Simulation summary

[r2SCAN+rVV10//rev-vdW-DF2] Al(CH2CHCH2)Cl2(ads) → Al(CH2CHCH2)Cl(ads) + Cl(ads) on NiAl(110) with mixed Al/Ni termination (remark: this method puts whole depositions too far uphill): surface reaction energy ΔE, each adsorbate in its own cell = 0.24 eV
[r2SCAN+rVV10] otherwise clean Ge(001)-2×1 with in-plane strain ε∥ = −3.0%, reaction BH2* → BH* + H* (decomposition of an adsorbed fragment; the group's H moves to a surface Ge atom that is two bonds from its site, and its B atom bonds to a surface Ge atom that is bonded to its site) at the two atoms of one dimer (Ge-BH2 and Ge-H), periodic surface cell, 2.41 nm² (remark: not checked against measurements; the surface rearranged as it relaxed): ΔE_rxn = 0.56 eV
[rev-vdW-DF2] the reaction NH3* → NH2* + H* on Ru(0001) precovered with 1.9 (EtCp) per nm², 1.59 nm² cell (remark: not checked against measurements): surface reaction energy ΔE, each adsorbate in its own cell = -0.33 eV
[r2SCAN on r2SCAN+rVV10 geometries] BPSG with an atomic ratio B:P:Si = 3:2:14 (modeled as Si28B6P4O75), reaction B-O + H2O → B-OH + H-O of one molecule with one B-O bond, attack on B with 3 O ligands, at one bond of length 1.36 Å selected for a low TS, leaving O attached to 1 B and 1 Si at 160° relative to the bond (remark: the same calculation in r2SCAN+rVV10 missed its lab check on reaction energies; the glass is a bond-switching model): E(product) − E(empty glass) − E(free molecule) = -0.53 eV
[RPBE//r2SCAN+rVV10] unpassivated RuAl(110) surface, etch step XeF2(g) → F (on 2 Al) + XeF (on 1 Ru) (XeF2 breaking its Xe-F bond), 1.00 nm^2 surface supercell (remark: not checked against measurements; its electronic state is in doubt; r2SCAN+rVV10's magnetism here may be an artefact): energy of reaction, separated reactants to product = -2.16 eV
[RPBE//rev-vdW-DF2] AlHCl(ads) → AlH(ads) + Cl(ads) on Al3Sc(111) with mixed Al/Sc termination (remark: this method puts whole depositions too far uphill): surface reaction energy ΔE, each adsorbate in its own cell = 0.22 eV
[optB88-vdW//rev-vdW-DF2] reaction CH3C(O)CHCCHC* + O* → CH2C(O)CHCCHC* + OH* on the Ir(111) surface (remark: not checked against measurements): surface reaction energy ΔE, each adsorbate in its own cell = 0.17 eV
[RPBE//rev-vdW-DF2] decomposition of surface-bound CH3CH2CH3 to CH3CH2CH2* and H* on Ru/Si-terminated CsCl-type RuSi (110) (remark: not checked against measurements): surface reaction energy ΔE, each adsorbate in its own cell = 0.92 eV
[optB88-vdW//rev-vdW-DF2] SiH3F(a) → SiH3(a) + F(a) on the Si-terminated (111) face of NiSi2 (remark: not checked against measurements): surface reaction energy ΔE, each adsorbate in its own cell = -0.82 eV
[rev-vdW-DF2] CH3CH2CH3_ads → CH3CHCH3_ads + H_ads on silicon-terminated tetragonal WSi2(112) (remark: not checked against measurements): surface reaction energy ΔE, each adsorbate in its own cell = -0.88 eV
[rev-vdW-DF2] surface reaction Co(TMEDA)Cl2(ads) + Al(CH3)3(ads) → Co(TMEDA)Cl(ads) + Al(CH3)3Cl(ads) on CoAl(110) with Al/Co termination, tmeda: tetramethylethylenediamine (remark: this method puts whole depositions too far uphill): surface reaction energy ΔE, each adsorbate in its own cell = -0.27 eV
[ωB97M-V//r2SCAN+rVV10] AlN(10-10) passivated with NH2 on Al and H on N, one on each top-layer atom, reaction N-H* + N-AlMeCl* → (N)2AlCl* + CH4 (later ligand exchange; following N-H* + AlMe2Cl → N-AlMeCl* + CH4; the grafted Al is bonded to one N and one NH2 of the surface), periodic surface cell, 0.93 nm² (remark: not checked against measurements; may be largely strain): energy of reaction to the separated products = 0.70 eV, reaction energy with products still adsorbed = 0.52 eV, ΔE_des of the gaseous product = 0.18 eV